Calculated properties

We ran r2SCAN on a substitutional Pd atom (PdNb) in body-centered cubic columbium (1 of 32 replaced) and found that its lattice constant a is 3.297 Å, its mean distance from the doped site to its 8 nearest neighbours is 2.859 Å and its change in volume per atom is -0.677 %.

We ran HSE06 on NiHfAs₂ (space group #62) and found that its calculated band gap is 0.0 eV.